compound; symmetry; functional; compression modulus [GPa]
TcFe5Ga4; Pmmm, #47; r2SCAN; 145